Q: What does r2SCAN give for the fcc iridium (211) surface?
A: The γ_surf is 3.01 J m⁻².